Computed values

r2SCAN+rVV10 run on OsCl4F2 (P-1) finished: plasma frequency = 1.44 eV, rms Fermi velocity = 2.16 ×10⁵ m/s, resistivity times mean free path = 55.1 ×10⁻¹⁶ Ω m², lowest plasma frequency = 0.81 eV, highest plasma frequency = 1.88 eV, resistivity times mean free path along best axis = 33.6 ×10⁻¹⁶ Ω m²
r2SCAN run on Ra2EuUO6 (radium europium uranium oxide) (P21/c) finished: sizes of spin moments (with spin-orbit coupling, Eu) = 6.18 μB, sizes of spin moments (with spin-orbit coupling, U) = 0.52 μB, net spin moment (with spin-orbit coupling) = 6.92 μB per formula unit